Computed values

When ZnBaOTe (#186) is calculated with HSEsol, the formation energy per atom is -1.79 eV per atom.

When IrGa2Bi3O9 (#2) is calculated with HSE06+D3, the calculated electronic band gap is 2.06 eV.

When the rutile TiO2(100) surface (slab: large) is calculated with the study of adsorption in HSE06 (starting from r²SCAN's structures), the E_ads of OH (HSE06) is 2.21 eV.

We ran DFT-r2SCAN on Ge and found that its bulk modulus K is 71 GPa. Experiment gives it a bulk modulus of 75 GPa (4-coordinated).

When the ReHf(111) surface (#221) is calculated with DFT-r2SCAN, the vacuum work function is 3.99 eV.

We ran DFT-HSE06 on Sr3As2O6 (#166) and found that its calculated electronic band gap is 4.38 eV.

When PtKO3 (#201) is calculated with DFT-r2SCAN, the net magnetic moment μ is 0.20 Bohr magnetons per atom.

We ran DFT-r2SCAN on Mg2Lu (#129) (remark: the magnetic order is undecided) and found that its site magnetic moment (max.) is 0.17 μB, its μ0M is 0.05 T, its absolute spin polarisation at the Fermi level is 26 % and its magnetic energy difference ΔE = E_other − EFM (lowest-energy other order) is 2 meV per magnetic atom.